Calculated properties

[optB88-vdW//rev-vdW-DF2] SiCl3CH3(ads) → SiCl2CH3(ads) + Cl(ads) on Si-terminated RhSi(011) (MnP type, axes b < a < c) (remark: not checked against measurements): reaction energy relative to isolated adsorbed species, without coadsorbate interactions = -1.02 eV
[transition-state theory with Eckart tunneling on PBE0-D3(BJ)//ωB97X-D3(BJ)] ligand-exchange pathway from TiI4 + SiH2Cl2 to TiClI3 + SiH2ClI in the gas phase (remark: not checked against measurements): decadic logarithm of the reaction rate constant in cm³ per molecule per second at 100 °C in the high-pressure limit = -27.5, decadic logarithm of the reaction rate constant in cm³ per molecule per second at 200 °C in the high-pressure limit = -24.7, decadic logarithm of the reaction rate constant in cm³ per molecule per second at 300 °C in the high-pressure limit = -22.9, decadic logarithm of the reaction rate constant in cm³ per molecule per second at 400 °C in the high-pressure limit = -21.6
[r²SCAN+rVV10] B2H6 adsorbed on Si(100)-(2×1), with one Cl on each dimer atom, coverage 0.85 per nm², intact: q_ads (Bader, net) = 0.00 e, vacuum-level change caused by the adsorbate = -0.02 eV
[ωB97M-V//ωB97X-D3(BJ)] Hf(CH3)F3···Al(CH3)2F product complex formed by gas-phase ligand exchange between HfF4 and Al(CH3)3, singlet (remark: not checked against measurements): ΔH_298 with respect to the isolated reactants = -139.8 kJ mol⁻¹
[r²SCAN-D4//ωB97X-D3(BJ)] silyl-transfer reaction BCl3 + SiH2Cl2 → BCl2SiHCl2 + HCl in the gas phase (remark: not checked against measurements): ΔH‡ (298 K, singlet path, vs. separated reactants) = 162.2 kJ mol⁻¹
[scalar-relativistic r²SCAN] an isolated pair of neutral Si and Ta atoms, lowest electronic state found, spin-unrestricted: S² expectation value at an internuclear distance of 0.25 Å = 0.77, S² expectation value at an internuclear distance of 0.3 Å = 0.77, S² expectation value at an internuclear distance of 0.35 Å = 0.76, S² expectation value at an internuclear distance of 0.4 Å = 0.75, S² expectation value at an internuclear distance of 0.45 Å = 0.75, S² expectation value at an internuclear distance of 0.5 Å = 0.75
[B3LYP-D4/C-PCM] first intermediate in the aqueous cleavage of the Si-O bond of Si(OH)2F-OSi(OH)3 (a cluster model of SiO2) by water (helped by NH3), 3 further explicit waters, etchant at 1 mol/L, associative path; at this point: adduct: distance between the central Si and the leaving O = 1.640 Å
[HSE06 on r²SCAN geometries] amorphous gallium-zinc oxide (1:1 Ga:Zn), O atom (bonded to 2 Ga and 1 Zn; to 1 Ga and 2 Zn without the defect; 2.02 Å from the defect) at an O vacancy holding one H (charge +1; as H on metal; the missing O was bonded to 2 Ga and 1 Zn; nearest metals Zn at 1.9 Å, Ga at 2.1 Å, Ga at 2.2 Å, Ga at 3.2 Å and Zn at 3.2 Å) (remark: such values missed their lab check; a learned potential made the glass; the sign means little, as η is near 1): ¹⁷O quadrupole coupling constant (C_Q) = 3.88 MHz
[PBE0-D3(BJ)//ωB97X-D3(BJ)] gas-phase dissociation SnF4(py) → SnF4 + pyridine, py: pyridine (remark: not checked against measurements): bond dissociation energy at 0 K = 1.28 eV
[transition-state theory on HSE06-D3(BJ)//r²SCAN+rVV10] hydroxylated m-ZrO2(-111) with 4.5 bridging OH/nm², reaction O-H* + Hf(NMe2)4 → O-Hf(NMe2)3* + HNMe2 (Hf(NMe2)4 = tetrakis(dimethylamido)hafnium) at a full inhibitor layer of acetylacetone (enol) (bound by Hacac + OH* → C5H7O2* + H2O; 3.0 per nm²), 1.33 nm² cell, gas at 10 Pa (remark: not checked against measurements; a higher saddle may lie on the way; an unconfirmed saddle; the separated products may be too high; with estimated vibrations): log10(r_net / s⁻¹) per site at 150 °C, competing reactions neglected = -35.8, log10(r_net / s⁻¹) per site at 250 °C, competing reactions neglected = -30.4, log10(r_net / s⁻¹) per site at 350 °C, competing reactions neglected = -26.6
[DFT (r2SCAN)] low-density a-InGaZnO4 model with ρ = 4.75 g·cm⁻³, O atom (bonded to 2 In and 1 Zn; 2.89 Å from the defect) at an O vacancy holding one H (charge -1; as H on metal; the missing O was bonded to 2 In and 1 Ga; nearest metals Ga at 1.6 Å, In at 2.3 Å, Ga at 3.3 Å, In at 3.6 Å and In at 3.7 Å) (remark: such values missed their lab check; a learned potential made the glass; metals trap two of the electrons, and in HSE06 such forms are almost never as stable as charge +1): ¹⁷O quadrupole coupling constant (C_Q) = 4.98 MHz, electric field gradient asymmetry parameter = 0.40
[r²SCAN+rVV10 on rescaled rev-vdW-DF2 geometries] one Mo atom filling a single Al vacancy in the top atomic layer of the Al-terminated (100) facet of RuAl (remark: the same calculation in rev-vdW-DF2 missed its lab check on pure metals; magnetic, but relaxed without spin): formation energy of substitutional Mo on the Al site (referenced to the elemental solids) = 2.37 eV, segregation energy relative to the equivalent site 5.8 Å below the surface (negative if this site is favored) = 1.82 eV
[PBEsol on r²SCAN+rVV10 geometries] substrate-free HfO2 film 7 cation layers thick, cut parallel to the (112) plane of the tetragonal P42/nmc crystal, indexed on a 3.6 × 3.6 × 5.2 Å cell, bare (remark: not checked against measurements): energy of the uncleaved crystal above the bulk monoclinic phase (space group P21/c) = 134.8 meV per cation
[r²SCAN-D4//PBE0-D3(BJ)] gas-phase reaction Ni(acac)2 + HF → NiF(acac) + Hacac, acac: acetylacetonato (remark: not checked against measurements; the saddle lies below the separated products; a ground state's spin is unsure; the program warned about an electronic state; the products need a change of spin; the barrier from the reactants' complex may be much higher): ΔH^‡ at 298 K for one step, referenced to isolated reactants = 39.2 kJ mol⁻¹
[ωB97X-D3(BJ)] gaseous SiFBr3⁻, doublet, anion of: tribromofluorosilane: d(Si–F) = 1.619 Å, shortest distance from the central silicon atom to a ligand bromine atom = 2.287 Å, maximum Si–Br distance (central atom to ligand) = 2.427 Å, smallest Br–Si–Br bond angle = 101 deg, widest angle at silicon between two Si–Br bonds = 153 deg, Br-Si-F bond angle (min.) = 95 deg
[LC-ωPBE-D3(BJ)/SMD//B3LYP-D4] aqueous-phase Si–C scission by HF in the Si(OH)3-CH2SiH3 cluster model of SiC or SiCO, 2 further explicit waters, etchant at 1 mol/L, dissociative path (remark: this method missed its lab check): Gibbs free energy of association of the separated reactants into the reactant complex at 25 °C = 24.4 kJ mol⁻¹, Gibbs energy of the first transition state relative to the separated reactants (Si-C breaks and 2 H transfers, 25 °C) = 160.7 kJ/mol, ΔG(intermediate) vs. separated reactants (bond broken, site left vacant, 25 °C) = 129.5 kJ mol⁻¹, relative Gibbs energy of TS2 at 25 °C (forming Si–F bond, 2 H transfers, separated reactants = 0) = 153.6 kJ mol⁻¹, Gibbs energy ΔG of the post-reactive complex relative to the reactants at infinite separation (25 °C) = -74.9 kJ mol⁻¹